At the r²SCAN+rVV10 level, C12H9Br3N2Zn (P-1, No. 2) shows an atomic volume of 12.6 Å^3/atom.

According to DFT-r2SCAN, Ti2VNi (P4/mmm) has a CIELAB lightness L* of 77, a CIELAB a* (+ red, − green) of 5, a colour coordinate b* of 7 and a C* of 9.